Computed values

Formula; Symmetry; Case; Method; Result; experiment
CuAl2-type AgIn2; -; -; r2SCAN+rVV10; "ρ 8.51 g/cm^3; ΔE vs. competing phases -14 meV atom⁻¹; crystal binding energy relative to isolated atoms 2.87 eV/atom; N(EF) 0.37 per eV per atom"; -
Ti7VN8; No. 225; -; DFT (PBEsol); "ρ 5.63 g/cm^3; ΔE vs. competing phases 26 meV atom⁻¹; N(EF) 0.43 per eV per atom"; -
Cu4Hg8PdGa3S16; No. 82; -; r2SCAN meta-GGA; "ρ 6.33 g/cm^3; ΔE vs. competing phases 56 meV atom⁻¹; crystal binding energy relative to isolated atoms 2.85 eV/atom"; -
BaAl2O(BO3)2; R32; -; r2SCAN meta-GGA; "ρ 3.02 g/cm^3; ΔE vs. competing phases 17 meV atom⁻¹; crystal binding energy relative to isolated atoms 6.50 eV/atom"; -
SrYCl5; No. 15; -; r2SCAN meta-GGA; "ρ 3.44 g/cm^3; ΔE vs. competing phases 24 meV atom⁻¹; crystal binding energy relative to isolated atoms 4.47 eV/atom"; -
ZnIn2GeN4; No. 121; -; r2SCAN meta-GGA; "ρ 6.57 g/cm^3; ΔE vs. competing phases 47 meV atom⁻¹; crystal binding energy relative to isolated atoms 3.83 eV/atom"; -
BiAl2S4; P4/nnc; -; r2SCAN meta-GGA; "ρ 3.75 g/cm^3; ΔE vs. competing phases -41 meV atom⁻¹; crystal binding energy relative to isolated atoms 4.07 eV/atom"; -
K2BaO2; No. 164; -; r2SCAN meta-GGA; "ρ 3.87 g/cm^3; ΔE vs. competing phases 39 meV atom⁻¹; crystal binding energy relative to isolated atoms 3.64 eV/atom"; -
V3N2; No. 167; -; r2SCAN+rVV10; "ρ 6.22 g/cm^3; ΔE vs. competing phases 50 meV atom⁻¹; crystal binding energy relative to isolated atoms 6.09 eV/atom; N(EF) 0.69 per eV per atom"; -
BeTe; No. 216; NM calculation; r2SCAN+rVV10; "ρ 5.06 g/cm^3; crystal binding energy relative to isolated atoms 3.66 eV/atom"; "BeTe (F-43m): cohesive energy = 661 kJ/mol (heats of formation); BeTe (zincblende, F-43m): density = 5.09 g/cm³ (calculated density)"
ferroelectric LiNbO3; R3c; -; r2SCAN meta-GGA; "ρ 4.64 g/cm^3; ΔE vs. competing phases -27 meV atom⁻¹; crystal binding energy relative to isolated atoms 6.10 eV/atom"; density = 4.64 g/cm³ (trigonal, X-ray density)
ordered ZnTe0.75Se0.25; No. 215; -; r2SCAN meta-GGA; "ρ 5.55 g/cm^3; ΔE vs. competing phases 18 meV atom⁻¹; crystal binding energy relative to isolated atoms 2.52 eV/atom"; -